Computed values

H-terminated Ge(111) surface, one H atop each top Ge atom, after Cl substitution of 4.8 H nm⁻², removal of one surface atom as GeCl4(g), lateral cell area of 1.25 nm² / HSE06//r2SCAN+rVV10 (remark: not checked against measurements; an upper bound) / removal energy at the easiest site found, with any ligands taken from the surface 4.93 eV